DFT results

formula; symmetry; method; result
Y2RhIn8; P4/mmm, No. 123; r2SCAN meta-GGA; resistivity times mean free path along worst axis 28.3 ×10⁻¹⁶ Ω m²
LiMg2AtO6; R3; r2SCAN meta-GGA; "mean Bader charge (Li) 0.91 e; mean Bader charge (Mg) 1.76 e; mean Bader charge (At) 3.28 e; mean Bader charge (O) -1.29 e"